First-principles data

| compound | symmetry | case | method | remark | harmonic mean of the directional hole effective masses [m_e] |
|---|---|---|---|---|---|
| Na₂PtC₆N₆ | P3̄1m, #162 | (0001) biaxial strain, ε = +1% | SCAN | doubtful | 3.883 |